With r2SCAN, we obtain for the Cu-Zn compound CuZn (No. 221) (fully relaxed (110)[1$\bar{1}$1] shear deformation) a strain perpendicular to the slip plane at a shear strain of 1.4% of 0.0 %, a strain perpendicular to the slip plane at a shear strain of 3.5% of 0.2 %, a strain perpendicular to the slip plane at a shear strain of 4.4% of 0.4 %, a strain perpendicular to the slip plane at a shear strain of 5.2% of 0.5 %, a strain perpendicular to the slip plane at a shear strain of 5.7% of 0.6 % and a strain perpendicular to the slip plane at a shear strain of 6.1% of 0.7 %.
Calculations on the 48 In atoms in a-In-Ga-O (cation ratio In:Ga = 2:1) (non-defective cell, melt-quench realization 3) with r²SCAN with semicore states (remark: such values missed their lab check, which had only other elements; a learned potential made the glass) yield an average magnitude of the ¹¹⁵In quadrupole coupling constant C_Q over all In atoms of 208 MHz, a site-averaged magnitude of the ¹¹⁵In NMR quadrupolar coupling C_Q (17 sites with 5 O in the first coordination shell) of 248 MHz and a site-averaged magnitude of the ¹¹⁵In NMR quadrupolar coupling C_Q (30 sites with 6 O in the first coordination shell) of 187 MHz.
With ωB97M(2) with measured sublimation enthalpies and rev-vdW-DF2's formation energy of the solid, we obtain for the reaction 1/3 Ru3(CO)12(g) + 3/2 AlH(CH3)2(g) → RuAl(s) + 1/2 Al(CH3)3(g) + 4 CO(g) + 3/2 CH4(g) (remark: the same calculation in ωB97M-V missed its lab check) a change in enthalpy on reaction, ΔH, at 298 K of -0.25 eV.
With rev-vdW-DF2, we obtain for SiH$_{2}$Cl$_{2}$ on the Ni-precovered (7.8 atoms nm⁻²), Ni/Si-terminated NiSi(111) surface (in-plane cell area 1.16 nm²) (remark: this method missed its lab check on clean surfaces; a pose with a barely broken bond is lower; an adsorbed state may be short-lived; it may split as it lands) a surface binding energy of the adsorbate, E$_{b}$ (negative if bound) of -1.81 eV.
Calculations on an In atom (bonded to 6 O; 3.82 Å from the defect) at an O vacancy (charge +2; the missing O was bonded to 2 Ga and 1 Zn; nearest metals Zn at 2.1 Å, Ga at 2.4 Å, Zn at 2.9 Å, Ga at 2.9 Å and In at 3.1 Å) in InGaZnO$_{4}$ in the amorphous state with r2SCAN (remark: such values missed their lab check, which had only other elements; a learned potential made the glass) yield a C_Q(¹¹⁵In) of -155 MHz and a η (EFG) of 0.53.
Calculations on a C atom (in C6H18N3O3Ti; bonded to 2 H, N and O) of the adsorbed product of the step O-Ti(NMe2)3* + O3 → O-Ti(NMe2)2(NMeCH2-OOOH)* (earlier: Ti(NMe2)4 binds at O-H and loses NMe2 as HNMe2) on hydroxylated anatase TiO$_{2}$ (001) facet with 4.7 singly coordinated OH groups per nm² (adsorbed at an areal density of 0.78/nm²) with HSE06 ΔSCF on r²SCAN+rVV10 geometries (remark: not checked against measurements; the real surface's full reconstruction is left out; the product may have lower forms) yield a carbon 1s core-level binding-energy shift relative to C bonded to 3 H and N in gaseous Ti[N(CH3)2]4, mean of 8 atoms of this kind of 1.41 eV.
With ωB97M-V//ωB97X-D3(BJ), we obtain for gaseous Cu(acac)(C2Me2) (name: (acetylacetonato)(2-butyne)copper) (remark: not checked against measurements) an IP_vert of 7.87 eV.
Calculations on ZrO$_{2}$ (Pca2₁) doped with Ce at 12.5% of the cation sublattice ((001) film, +2% biaxial strain, Zr$_{28}$Ce$_{4}$O$_{64}$ SQS cell, homogeneous polarization switching via the tetragonal phase) with LDA (remark: not checked against measurements) yield an energy of the switched state relative to the initial state, with the dopant sites unchanged of 2.2 meV per formula unit and a P$_{sp}$ (half the switching charge along c) of 44.5 μC/cm2.
With HSE06, we obtain for Ga on Hf's site next to N on O's site in HfZrO4 (Pc) (polar orthorhombic phase, Hf and Zr in alternate (001) planes, charge +1, spin 1/2, on the O site with 2 Hf and 1 Zr at a mean 2.11 Å, about C1 symmetry, nucleus: O with 1 Hf at 2.11 Å, 2 Zr at 2.11 to 2.23 Å and 1 Ga at 2.15 Å, 2.97 Å from the atom with the most spin) a ¹⁷O isotropic hyperfine coupling constant of -2.29 MHz, an axial component of the ¹⁷O hyperfine tensor, (A∥ − A$_{iso}$)/2 of -1.12 MHz, a ¹⁷O quadrupole coupling constant of -1.59 MHz, a quadrupole asymmetry parameter of 0.34, a Voronoi atomic spin population ρ of 0.005 electrons and a p-orbital spin population in the atom's PAW sphere of 0.004 electrons.
With r2SCAN, we obtain for an O atom (bonded to 2 Ga and 2 Zn; 3.44 Å from the defect) at an O vacancy (charge 0; the missing O was bonded to 1 Ga and 3 Zn; nearest metals Ga at 1.6 Å, Zn at 1.7 Å, Zn at 1.8 Å, Zn at 2.7 Å and Zn at 3.0 Å) in amorphous indium gallium zinc oxide with an atomic ratio of In:Ga:Zn = 1:3:6 (remark: not checked against measurements; a learned potential made the glass; with the core hole its sign may differ) an initial-state ΔBE(O 1s) vs. the O mean in the defect-free film of 0.62 eV and an O 1s binding energy shift without final-state effects, relative to the same atom in the absence of the defect of -0.10 eV.
Calculations on a vanadium substitutional on silicon in beta-silicon nitride (No. 176) (charge -2, spin 3/2, about Cs symmetry, nucleus: N with 2 Si at 1.63 to 1.65 Å and 1 V at 1.98 Å, 1.98 Å from the atom with the most spin, mean of 2 alike) with r²SCAN on HSE06 geometries yield a ¹⁴N nuclear quadrupole coupling constant of 1.27 MHz and a Voronoi atomic spin population ρ of 0.058 electrons.
Calculations on Se on C's site in C (Fd-3m) (charge -1, spin 1/2, about Cs symmetry) with r²SCAN on HSE06 geometries (remark: this charge is never the stable one; probably depends on the cell's size) yield a total spin population on the C atoms of 0.81 electrons and a total spin population on the Se atoms of 0.19 electrons.
Calculations on the ligand transfer F* + Zn(CH3)2 → CH3* + ZnF(CH3), which hands CH3 to a top Ga atom (originally bonded to 3 F and 2 O) on fluorinated β-Ga2O3(010), with 11.6 F per nm² (1.37 nm² cell) with ωB97M-V//r²SCAN+rVV10 (remark: not checked against measurements; the surface is metastable, as it has a lower form) yield an energy of the adsorbed product state with respect to the separated reactants of -1.73 eV and a reaction energy with the surface in its lowest-energy configuration found, separated reactants to separated products of -0.11 eV.
With LAK with a full core hole on r²SCAN geometries, we obtain for an O atom (neighbours Zn at 1.96 Å (which has 4 O), Zn at 2.05 Å (4 O), Zn at 2.09 Å (4 O), In at 2.16 Å (6 O)) in a-In-Zn-O (cation ratio In:Zn = 1:3) (defect-free, melt-quenched sample 6, broadened by 1 eV, energy scale aligned to the experimental peak of ZnO) (remark: such values missed their lab check; a learned potential made the glass) an oxygen K-edge photoabsorption onset (defined by σ reaching 0.25 Mb) of 531.72 eV, an O K-edge XAS centroid (528–548 eV) of 538.37 eV, an energy position of peak 1 of 3 in the O K-edge X-ray absorption near-edge structure of 534.2 eV, an O K-edge absorption peak energy (2nd of 3 peaks) of 538.9 eV and an E$_{peak}$ (O K-edge absorption, peak 3 of 3) of 542.6 eV.
With r2SCAN, we obtain for the zinc–vacancy complex (Zn$_\text{Ga}$–V$_\text{Ga}$) in GaN (gallium nitride) (total magnetic moment 0 μB for q = 0 and 1 μB for q = -1, metastable configuration at q = -1) (remark: the same atoms are lower as another defect; this method missed its lab check) a transition level ε(-/0) measured from the VBM of 1.42 eV and a transition level ε(-/0) measured down from the CBM of 0.94 eV.
With ωB97X-D3(BJ), we obtain for the vapor-phase oxidative addition (OA) step Pt(CH$_{3}$)$_{2}$(CO)$_{2}$ + CH$_{4}$ → PtH(CH$_{3}$)$_{3}$(CO)$_{2}$ an activation entropy at 298 K and 1 bar relative to the separated reactants on the singlet surface of -140.2 J/(mol K) and a ZPE(TS) − ΣZPE(isolated reactants) for the singlet path of -1.4 kJ mol⁻¹.
Calculations on an N dangling bond (backed by three Ga) with added F near the interface of Al2SiO5 on GaN(0001) (1.2 Å into the GaN from interface 2, the N face, (000-1), of GaN against Al2SiO5) with r2SCAN (remark: one site in one model; the site was built around H, so may be tight; a lower structure may be missing; the passivant doesn't stay bonded at the defect; the defect moves or rebonds away from this site; its depth differs with its charge; not checked against measurements) yield an E$_{pass}$ (vs. F$_{2}$ molecules, E$_{F}$ at GaN midgap, exothermic if negative) of -3.19 eV and a passivation energy ΔE$_{pass}$ with HF as precursor and 1/2 H$_{2}$ as by-product (negative = exothermic), E$_{F}$ at midgap of GaN of -0.37 eV.
Calculations on gaseous Co(EtCp)2 with ωB97X-D3(BJ) yield a dipole moment of 0.55 D.
With ωB97X-D3(BJ), we obtain for the gas-phase abstraction by NH$_{2}$ from Cu(iPr-amd), giving Cu(CH$_{3}$CH(CH$_{2}$)NC(CH$_{3}$)NCH(CH$_{3}$)CH$_{3}$) and NH$_{3}$ (iPr-amd: N,N'-diisopropylacetamidinate) a q_Cu (Hirshfeld, product 1) of 0.43 e, a N-H distance (new bond, second product) of 1.01 Å, a Mayer bond order of the new N-H bond in the second product of 1.00 and a Hirshfeld atomic charge of N in the second reaction product of -0.33 e.
Calculations on the aqueous equilibrium [CeF5(H2O)2]⁻ ⇌ [CeF5(OH)]²⁻ + H2O + H⁺ with PBE0-D3(BJ)/SMD//B3LYP-D4 with no outer waters and a literature proton hydration energy (remark: the same calculation in ωB97M-V/SMD missed its lab check; the method's mean absolute error on like measurements is 4.1 log units) yield a −log K$_{a}$ at 25 °C of 9.0.
With RPBE on r²SCAN geometries, we obtain for platinum diffusion by exchange with a vacancy in Os-Al compound OsAl (No. 221) (Al-site substitutional–vacancy pair, vacancy also on the Al site) (remark: not checked against measurements; a lower, disordered structure isn't counted; an upper bound; activation energies built on it missed their lab check) a 3D migration barrier of 3.95 eV and a peak energy of the highest impurity–vacancy exchange step, measured from the most strongly bound impurity–vacancy pair of 1.47 eV.
With r2SCAN, we obtain for an O atom (bonded to 3 In and 1 Zn; 3.49 Å from the defect) at interstitial H (charge -1; as a hydroxyl; nearest metals Zn at 2.2 Å, Zn at 2.2 Å, Zn at 2.6 Å, In at 2.7 Å and In at 2.9 Å) in a-In-Zn-O (cation ratio In:Zn = 1:2) (remark: such values missed their lab check; a learned potential made the glass; it may ionize in a larger cell; metals trap two of the electrons, and in HSE06 such forms are almost never as stable as charge +1) a ¹⁷O NMR quadrupolar coupling parameter C_Q of 2.82 MHz and a η (EFG) of 0.80.
With r2SCAN, we obtain for interstitial C at the coincidence interface of Si-terminated CoSi2(111) with N-terminated wurtzite AlN(000-1) (minimum-energy site, areal solute density 1/1.10 nm⁻², commensurate 9:13 surface cells, θ = 13.9°, ε(AlN) = 0.7%, 0.7%) (remark: an idealized interface, with no sites tried inside the AlN) a Bader charge of solute C of -2.72 e.
Calculations on an O atom (bonded to 2 In and 1 Zn; 2.82 Å from the defect) at interstitial H (charge -1; as a hydroxyl; nearest metals Zn at 2.1 Å, Zn at 2.3 Å, Zn at 2.4 Å, In at 2.5 Å and In at 2.7 Å) in amorphous indium gallium zinc oxide with an atomic ratio of In:Ga:Zn = 2:1:3 with HSE06 on r²SCAN geometries (remark: such values missed their lab check; a learned potential made the glass; the structure isn't a minimum in HSE06; metals trap two of the electrons, and in HSE06 such forms are almost never as stable as charge +1; includes a lasting rearrangement of the glass) yield a ¹⁷O NMR quadrupolar coupling parameter C_Q of 3.54 MHz.